First-principles data

Compound  Symmetry  System  Theory  Remark  Result
trigonal CsCaSbCl6  No. 149  neutral chlorine-site vacancy (V_Cl), 27-atom cell  MS-B86bl  -  total spin moment ms of the cell 1 Bohr magnetons; largest local spin magnetic moment μ_spin 0.353 Bohr magnetons
Mg2CdZn2S5  I-4m2  Sb substituting for S (next to 2 Cd and 2 Mg), 1 in 25  AK13  -  total spin moment ms of the cell 0.998 Bohr magnetons; largest local spin magnetic moment μ_spin 0.292 Bohr magnetons
rhombohedral InAlAsSb  No. 160  neutral aluminum-site vacancy (V_Al), 28-atom cell  r²SCAN  doubtful: the moment doesn't fit the electron count, so bands are partly filled on this k-mesh  total spin moment ms of the cell 1.517 Bohr magnetons; largest local spin magnetic moment μ_spin 0.127 Bohr magnetons
2H-tungsten(IV) telluride  -  substitutional germanium impurity at the tungsten site (Ge_W), 1 in 8  rVV10  doubtful  total spin moment ms of the cell 0.225 Bohr magnetons; largest local spin magnetic moment μ_spin 0.024 Bohr magnetons
SnTi3O7  P21/m  Bi substituting for Sn, 1 in 4  r²SCAN+rVV10  doubtful: the moment doesn't fit the electron count, so bands are partly filled on this k-mesh  total spin moment ms of the cell 0.879 Bohr magnetons; largest local spin magnetic moment μ_spin 0.106 Bohr magnetons
rhombohedral Sc2CdSnO6  No. 146  substitutional titanium impurity at the scandium site (Ti_Sc) (site 2 of 2), 1 in 8  r²SCAN  -  total spin moment ms of the cell 0.926 Bohr magnetons; largest local spin magnetic moment μ_spin 0.692 Bohr magnetons
monoclinic In3PAs2  No. 4  neutral arsenic-site vacancy (V_As) (site 2 of 2), 24-atom cell  HSE  doubtful  total spin moment ms of the cell 0.000 Bohr magnetons; largest local spin magnetic moment μ_spin 0.000 Bohr magnetons
Ga2Se3  I41md  neutral Se-on-Ga antisite, 40-atom cell  GGA-PBEsol  -  total spin moment ms of the cell 1 Bohr magnetons; largest local spin magnetic moment μ_spin 0.297 Bohr magnetons
monoclinic ordered Mg0.5Zn0.5O  No. 10  neutral fluorine interstitial (F_i), 32-atom cell  AK13  doubtful  total spin moment ms of the cell 0.498 Bohr magnetons; largest local spin magnetic moment μ_spin 0.216 Bohr magnetons
cubic Fr2AgSbCl6  No. 225  neutral oxygen interstitial (O_i), 30-atom cell  GGA-PBEsol  -  total spin moment ms of the cell 2 Bohr magnetons; largest local spin magnetic moment μ_spin 1.508 Bohr magnetons
monoclinic BeV2O6  No. 5  neutral vanadium self-interstitial, 36-atom cell  SCAN+rVV10  -  total spin moment ms of the cell 5.001 Bohr magnetons
cubic Mn3SnC  No. 221  substitutional phosphorus impurity at the carbon site (P_C), 1 in 8  GGA-PBEsol  doubtful  total spin moment ms of the cell 24.44 Bohr magnetons
monoclinic Sr3V2AsO7  No. 8  middle pair  r²SCAN+D3(BJ)-ATM  -  total spin moment ms of the cell 2 Bohr magnetons; largest local spin magnetic moment μ_spin 0.519 Bohr magnetons
Mg2SiO4  P-3m1  Cr substituting for Si, 1 in 6  r²SCAN  -  total spin moment ms of the cell 2 Bohr magnetons
tetragonal Sr8AuAs5  No. 82  neutral gold-on-arsenic antisite (Au_As) (site 1 of 2), 28-atom cell  r²SCAN+rVV10  doubtful  total spin moment ms of the cell 2 Bohr magnetons
GeS2  P42/nmc  Mn substituting for Ge, 1 in 8  rev-vdW-DF2  -  total spin moment ms of the cell 0.953 Bohr magnetons; largest local spin magnetic moment μ_spin 0.798 Bohr magnetons
monoclinic In2Al5P3Sb4  No. 8  neutral aluminum-site vacancy (V_Al) (site 5 of 5), 42-atom cell  r²SCAN  doubtful  total spin moment ms of the cell 0.334 Bohr magnetons; largest local spin magnetic moment μ_spin 0.069 Bohr magnetons
triclinic Ga3Al2PAs4  No. 1  neutral aluminum-site vacancy (V_Al) (next to 4 As), 30-atom cell  LDA  -  total spin moment ms of the cell 0.979 Bohr magnetons; largest local spin magnetic moment μ_spin 0.189 Bohr magnetons
cubic Mn4C  No. 221  neutral manganese-site vacancy (V_Mn) (12-fold site), 40-atom cell  r²SCAN  doubtful: a reported test of magnetic order or of stability may not show what is said of it  total spin moment ms of the cell 95.85 Bohr magnetons; largest local spin magnetic moment μ_spin 4.000 Bohr magnetons
trigonal KMnSbCl6  No. 149  neutral copper interstitial (Cu_i), 27-atom cell  revTPSS  -  total spin moment ms of the cell 14 Bohr magnetons; largest local spin magnetic moment μ_spin 4.484 Bohr magnetons
BaPb2S3  P-3m1  P substituting for S (next to 3 Ba and 3 Pb), 8.33% P  r²SCANh  doubtful  total spin moment ms of the cell 0.000 Bohr magnetons; largest local spin magnetic moment μ_spin 0.000 Bohr magnetons
orthorhombic K3Ta2NbO9  No. 65  neutral oxygen-site vacancy (V_O) (site 2 of 4), 30-atom cell  r²SCAN+rVV10  doubtful: the moment doesn't fit the electron count, so bands are partly filled on this k-mesh  total spin moment ms of the cell 1.333 Bohr magnetons; largest local spin magnetic moment μ_spin 0.157 Bohr magnetons
orthorhombic sodium aurate  No. 63  substitutional nickel impurity at the gold site (Ni_Au), 1 in 8  HLE16  -  total spin moment ms of the cell 1.002 Bohr magnetons; largest local spin magnetic moment μ_spin 0.526 Bohr magnetons
monoclinic YZnGeN3  No. 9  neutral nitrogen-site vacancy (V_N) (next to 1 Ge, 2 Y and 1 Zn), 36-atom cell  SCAN+rVV10  -  total spin moment ms of the cell 1 Bohr magnetons; largest local spin magnetic moment μ_spin 0.108 Bohr magnetons
alpha′-digallium trisulfide  No. 9  substitutional beryllium impurity at the gallium site (Be_Ga) (site 2 of 2), 1 in 12  r²SCAN  doubtful  total spin moment ms of the cell 0.333 Bohr magnetons; largest local spin magnetic moment μ_spin 0.113 Bohr magnetons
triclinic Sr2Mg2Sb3  No. 2  neutral antimony-site vacancy (V_Sb) (3-fold site), 28-atom cell  GGA-PBEsol  doubtful: the moment doesn't fit the electron count, so bands are partly filled on this k-mesh  total spin moment ms of the cell 0.789 Bohr magnetons; largest local spin magnetic moment μ_spin 0.108 Bohr magnetons
double perovskite La2MnNiO6  No. 14  neutral oxygen self-interstitial (O_i), 40-atom cell  r²SCAN+rVV10  -  total spin moment ms of the cell 20 Bohr magnetons; largest local spin magnetic moment μ_spin 2.753 Bohr magnetons
orthorhombic Ba3Mn2S6  No. 69  substitutional lanthanum impurity at the barium site (La_Ba) (8-fold site), 1 in 9  HSE  -  total spin moment ms of the cell 25 Bohr magnetons; largest local spin magnetic moment μ_spin 3.998 Bohr magnetons
orthorhombic ordered Sc0.5Al0.5N  No. 26  neutral nitrogen-site vacancy (V_N) (4-fold site), 32-atom cell  AK13  -  total spin moment ms of the cell 1.001 Bohr magnetons; largest local spin magnetic moment μ_spin 0.223 Bohr magnetons
trigonal Cd3HgZn2S6  No. 156  substitutional phosphorus impurity at the sulfur site (P_S) (site 5 of 6), 1 in 18  DD-r²SCANH  doubtful  total spin moment ms of the cell 0.000 Bohr magnetons; largest local spin magnetic moment μ_spin 0.000 Bohr magnetons
MgVI4  -  neutral I vacancy (next to 1 Mg and 2 V) in a sheet, 36-atom cell  GGA-PBEsol  -  total spin moment ms of the cell 19 Bohr magnetons; largest local spin magnetic moment μ_spin 2.889 Bohr magnetons
CoAu2In2  P3m1  -  GGA-PBEsol  doubtful  total spin moment ms of the cell 6.265 Bohr magnetons